First-principles data

gaseous SnMe(NMe2)2, name: bis(dimethylamido)(methyl)tin; ωB97M-V without VV10//ωB97X-D3(BJ); molecular dipole moment 0.41 D
amorphous SiO2 on amorphous InGaZnO4 (model 2), Ga atom (bonded to 3 O at 1.80 to 1.83 Å and 1 F at 1.86 Å; bonded to the added F; 3.6 Å into the amorphous InGaZnO4 from the interface) at an O vacancy with added 2 F (charge 0; 2.9 Å into the amorphous InGaZnO4 from the interface) in a stack; r2SCAN ΔSCF on HSE06 geometries (remark: atoms' shifts narrowly missed their lab check; one small model of the interface; includes a wider rearrangement of the stack); ΔEB(Ga 2p) referenced to the average line position inside the a-InGaZnO4 layer without the defect 0.30 eV
the reactant complex of the gas-phase oxidative addition Co(CO)3 + H2O → CoH(OH)(CO)3, doublet; ωB97X-D3(BJ); oxygen–hydrogen distance for the bond that the reaction cleaves 0.96 Å; Mayer bond index of the O-H bond that the reaction cleaves 0.97; Co–O distance (bond formed in the reaction) 2.13 Å; Mayer bond index of the Co-O bond that the reaction creates 0.24; Co–H distance (bond formed in the reaction) 2.66 Å; Mayer bond index of the Co-H bond that the reaction creates 0.00
Zr-N bond-breaking reaction in wet etching of an oxidized zirconium nitride surface (modeled as the cluster Zr(OH)3-NH2) by aqueous OH⁻, hydrolysis reaction, 3 additional explicit waters, etchant concentration 1 mol/L; ωB97M-V/C-PCM//B3LYP-D4 (remark: this method missed its lab check; the change with temperature is unreliable; the metal has fewer neighbors than in many solids, so may react far more easily than its film; the metal may hold too few waters; ωB97M-V's barriers on metals are below measured ones); log10 of the per-bond transition state theory rate in s⁻¹ at 80 °C in 1 M etchant 6.3
wurtzite GaN, W interstitial defect (W(i)), spin state with total moment 1 μB for defect charge +3 and 2 μB for defect charge +2, metastable form of the defect at charge +3; r2SCAN (remark: this method missed its lab check); (3+/2+) charge transition level above the VBM 0.84 eV; (3+/2+) charge transition level below the CBM 1.53 eV
H abstraction from adsorbed BH2OC(CH3)(CHC(CH3)(O)), giving BHOC(CH3)(CHC(CH3)(O))* + H*, on Mo(321); optB88-vdW//rev-vdW-DF2 (remark: not checked against measurements); reaction energy with each species adsorbed separately -0.61 eV
reaction Ni(acac)2(g) + 2/3 Si3H8(g) → NiSi2(s) + 3 C2H2(g) + 4 CO(g) + 20/3 H2(g), acac: acetylacetonate; ωB97M(2) with measured sublimation enthalpies and rev-vdW-DF2's formation energy of the solid (remark: the same calculation in ωB97M-V missed its lab check); reaction enthalpy at 298 K 9.27 eV
wurtzite AlN (space group P63mc), vacancy–H complex (V(Al)–H(i)), charge 0, Cs symmetry, local vibrational mode: the 3rd highest of 3, a bend or wag of H across its bond to N; RPBE at r2SCAN's lattice (remark: the ground state's spin is unsure); harmonic vibrational frequency 941 cm⁻¹
wurtzite-type ZnO with magnesium substituted on 33.3% of the cation sites, (0001) epitaxial film, -1% biaxial strain, alloy modeled by one Zn32Mg16O48 SQS, polarization reversal of 48 formula units along the lowest path found without constraints; r2SCAN+rVV10; volume per cation site at the transition state 23.65 Å^3; c/a ratio in the transition-state geometry 1.657; calculated band gap (at the transition state) 1.99 eV
H-terminated Si(001)-(2×1), neutral N atom on Si's site, periodic cell with a 2.36 nm² cross section; r2SCAN+rVV10 (remark: this method missed its lab check; includes a rearrangement of the surface; the dopant has lost some of that site's bonds); segregation energy from the ninth atomic layer to the second atomic layer (negative if favourable) -0.89 eV
Al2Cu (space group I4/mcm), N bound to the Al vacancy; RPBE on rescaled r2SCAN geometries (remark: not checked against measurements); log10 of the vacancy-to-host-atom ratio at which half of the nitrogen is trapped at 100 °C -3.9; log10 of the vacancy-to-host-atom ratio at which half of the nitrogen is trapped at 400 °C -2.5; log10 of the vacancy-to-host-atom ratio at which half of the nitrogen is trapped at 800 °C -1.9
atomic H adsorbed on Rh(211) precovered with 15.0 H per nm², 1.07 nm² cell; RPBE//rev-vdW-DF2 (remark: the same calculation in rev-vdW-DF2 missed its lab check on clean surfaces); E_form (ref. H2(g)) -0.19 eV; ΔΔE_ads vs. clean surface (positive = weaker binding) 0.24 eV
AlMe2Cl adsorbed on a free monolayer of h-BN, non-dissociative adsorption, θ = 0.74 nm⁻²; HSE06-D3//r2SCAN+rVV10 (remark: not checked against measurements); adsorption energy relative to ½ [AlMe2Cl]2 0.09 eV
rutile TiO2 with 1 Zr for Ti in 8 formula units, (101) film clamped to the lattice of IrO2, space group P-1; LDA (remark: not checked against measurements; for one orientation of the dopants; its symmetry isn't settled); energy cost of straining the stress-free cell 23.4 meV per formula unit; average in-plane stress σ_avg (> 0 for tension) -6.3 GPa; film in-plane strain set through the basal cell parameter (positive in tension) -3.26 %; in-plane film strain due to the mismatch in c (positive if tensile) 6.06 %
an intermediate of the gas-phase ligand exchange YCl3 + Al(CH3)3 → Y(CH3)Cl2 + Al(CH3)2Cl, singlet, with both the old and the new bonds; ωB97X-D3(BJ); molar entropy at 298 K and 1 bar referenced to the isolated reactants -173.9 J/(mol K); overall charge on the first reactant's atoms by Hirshfeld (stockholder) partitioning -0.03 e
clean GaAs(111)A-2×2, reaction SiH4(g) → SiH3* + H* (dissociative adsorption; SiH3 goes to the As atom and H to the Ga atom) at two bonded surface atoms (bare Ga and bare As), 1.66 nm² cell; r2SCAN+rVV10 (remark: not checked against measurements); E_ads before reaction (negative = bound) -0.23 eV; energy of the product relative to the separated reactants 0.03 eV
Cu on the Co sublattice at the Σ5 (310)[001] symmetric tilt GB of CoSi2 with the fluorite structure, area per solute atom of 0.89 nm²; PBEsol (remark: not checked against measurements); E_seg,min (from a substitutional site in bulk CoSi2, negative if bound) -0.73 eV
180° ferroelectric domain wall lying in the (21-30) plane of wurtzite MgS, IDB*-type boundary kinked every 2½ cells, advancing by displacement of its kinks, biaxially strained by -3% in the plane normal to the polar axis; r2SCAN+rVV10 (remark: this method missed its lab check); wall-normal expansion 9 pm
MgO (space group Fm-3m), Cl interstitial defect (Cl(i)); HSE06 (remark: the guest may have taken a host atom's site); shortest Cl–Mg bond length, q = +1 2.32 Å
polar orthorhombic (Pca21) Hf0.5Zr0.5O2 with Cd on 3.12% of the cation sites and compensating vacancies on 1.56% of the O sites, σ = 0, single SQS configuration, Zr16Hf15CdO63; r2SCAN+rVV10; Cd effective coordination number 5.7; average bond length of Cd 2.275 Å; Hf effective coordination number 6.7; average bond length of Hf 2.129 Å; Zr effective coordination number 6.7; average bond length of Zr 2.143 Å
dissociation step *CCCCC → *CCCC + *C on the (110) facet of CoAl terminated by both Al and Co; optB88-vdW//rev-vdW-DF2 (remark: not checked against measurements); reaction energy with each species adsorbed separately -0.11 eV
InGaZnO4 (amorphous), O atom (bonded to 2 In, 1 Ga and 1 Zn; 3.22 Å from the defect) at interstitial H (charge -1; as H on metal; nearest metals Zn at 1.7 Å, In at 2.1 Å, Zn at 2.9 Å, Ga at 3.0 Å and In at 3.2 Å); HSE06 on r2SCAN geometries (remark: such values missed their lab check; a learned potential made the glass; usually not the lowest form at this charge; includes a lasting rearrangement of the glass); electric quadrupole coupling constant C_Q of the O-17 nucleus -2.25 MHz
Ru(0001)-(2×2) with 0.25 ML of O in hcp sites, surface Ru atom (bonded to O and 9 Ru, and to F of the adsorbate; 1.2 Å below the adsorbate-free surface's top heavy atom; one of 3 alike) beside reacted NF3 (split into FN (on Ru) and 2 × F (on Ru)), at a coverage of 0.99/nm²; r2SCAN on r2SCAN+rVV10 geometries (remark: other products may be lower); Ru Bader charge (ground state) 0.39 e; final-state partial charge on Ru from Bader analysis, including the charge of the core hole 0.07 e
amorphous SiO2 with 4.1 OH per nm², C atom (in C5H13O2Si; bonded to 3 H and O; one of 2 alike) of the adsorbed product of the step O-H* + Si(nPr)(OMe)3 → O-Si(nPr)(OMe)2* + MeOH, coverage 0.69 per nm²; r2SCAN ΔSCF on r2SCAN+rVV10 geometries (remark: its lab check passed, but had no case like this; one small patch, and a learned potential made the glass; the surface is metastable, as it has a lower form; the product may have lower forms); C 1s XPS peak position on a binding-energy scale zeroed at the adsorbate-free surface's vacuum level and calibrated with one measured line 292.52 eV
amorphous In-Ga-Zn oxide (In:Ga:Zn = 2:3:1), O atom (bonded to 2 In, 1 Ga and 1 Zn; 3.24 Å from the defect) at an O vacancy holding two H (charge +2; as one H on metal and a hydroxyl; the missing O was bonded to 1 In and 2 Ga; nearest metals Ga at 2.0 Å, In at 2.0 Å, Ga at 2.5 Å, Zn at 3.5 Å and Ga at 3.5 Å); HSE06 on r2SCAN geometries (remark: such values missed their lab check; a learned potential made the glass; the sign means little, as η is near 1); electric quadrupole coupling constant C_Q of the O-17 nucleus -4.09 MHz
an intermediate of the gas-phase ligand exchange Rh(C2H4)2Cp + Al(CH3)3 → Rh(C2H4)2(CH3) + Al(CH3)2Cp, singlet, with both the old and the new bonds; ωB97M-V//ωB97X-D3(BJ) (remark: not checked against measurements); ΔH(298 K) relative to separated reactants 34.5 kJ/mol
amorphous InGaZnO_x (In/Ga/Zn molar ratio 4/1/1), In atom (bonded to 5 O at 2.10 to 2.13 Å), sample 2, generated by quenching, no defect introduced; HSE06 on r2SCAN geometries (remark: such values missed their lab check, which had only other elements; a learned potential made the glass); C_Q (e²qQ/h) of ¹¹⁵In -147 MHz
TS for the homogeneous vapor-phase exchange of ligands that converts WF6 and Al(CH3)3 into W(CH3)F5 and Al(CH3)2F, on the singlet surface; ωB97X-D3(BJ); imaginary frequency magnitude 130 cm⁻¹; overall charge on the first reactant's atoms by Hirshfeld (stockholder) partitioning 0.18 e
solid Mo(iPr-guan)(C3H7N)Cl3 (C3H7N has SMILES CC(C)[N-2]), disordered molecular solid treated as ordered, P-1 symmetry, primitive cell of 2 formula units, packing assumed from the corresponding tungsten compound; rev-vdW-DF2; average Mo–Cl bond length 2.396 Å; average Mo–N bond length 1.997 Å; shortest non-bonded Cl...H distance between molecules 2.68 Å; shortest non-bonded C...H distance between molecules 2.76 Å; shortest intermolecular d(H···H) 2.24 Å
polar orthorhombic (Pca21) Hf0.5Zr0.5O2 with Y on 6.25% of the cation sites and compensating vacancies on 1.56% of the O sites, +1% biaxially strained (111) film, disorder represented by a single Hf15Zr15Y2O63 SQS, concerted polarization flip via Pbcm as the oxygens pass between cations from one side of their plane to the other; HSE06 on r2SCAN+rVV10 geometries; calculated band gap (at the transition state) 4.93 eV
α-PbO2-type TiO2 with 2 N for O and 1 O vacancy in 16 formula units, lowest arrangement found, stress-free; PBEsol (remark: the same calculation in r2SCAN+rVV10 missed its lab check; these methods wrongly put other TiO2 phases below rutile; the α-PbO2-type cell's phonons weren't tested); energy relative to rutile -3.6 meV per formula unit
AlRu (space group Pm-3m), vacancy-assisted Ta migration, substituting for Al, as a complex with a vacant Al site; RPBE on r2SCAN geometries (remark: not checked against measurements; the vacancy wasn't relaxed in its final electronic state); solute–vacancy binding energy (positive = attractive) -0.06 eV